compound & space group & case & method & remark & result \\
\hline
o-HfO2 & Pca21, No. 29 & (F_O + V_O) complex, charge 0, spin 1/2, on the O site with 3 Hf at a mean 2.10 Å and the O site with 4 Hf at a mean 2.18 Å, about C1 symmetry, nucleus: O with 3 Hf at 2.03 to 2.12 Å, 4.37 Å from the atom with the most spin & PBEsol on HSE06 geometries & the electron may be partly the host's own & Fermi contact hyperfine coupling a_iso of ¹⁷O -4.68 MHz; ¹⁷O anisotropic HFCC A_aniso (A∥ = A_iso + 2A_aniso) -1.55 MHz; ¹⁷O quadrupole coupling constant 1.22 MHz; local spin population from Voronoi analysis 0.024 electrons \\
m-ZrO2 & - & (Ca_Zr + Ta_Zr) complex, charge 0, spin 1/2, about C1 symmetry, nucleus: O with 2 Zr at 2.13 to 2.22 Å and 1 Ca at 2.28 Å, with the most spin & r²SCAN on HSE06 geometries & this charge is never the stable one; in a test radical the isotropic part was over 25% off the all-electron value & Fermi contact hyperfine coupling a_iso of ¹⁷O -84.4 MHz; ¹⁷O anisotropic HFCC A_aniso (A∥ = A_iso + 2A_aniso) -112 MHz \\
alpha-Al2O3 & - & point defect Cr_Al, charge +2, spin 1/2, about C1 symmetry, nucleus: O with 1 Cr at 1.78 Å and 3 Al at 1.92 to 2.16 Å, 1.78 Å from the atom with the most spin & HSE06 & - & Fermi contact hyperfine coupling a_iso of ¹⁷O 4.11 MHz; ¹⁷O anisotropic HFCC A_aniso (A∥ = A_iso + 2A_aniso) -12.9 MHz; ¹⁷O quadrupole coupling constant -3.34 MHz; EFG asymmetry parameter η 0.60; local spin population from Voronoi analysis -0.019 electrons; local s-channel spin population (PAW-sphere projection) -0.001 electrons \\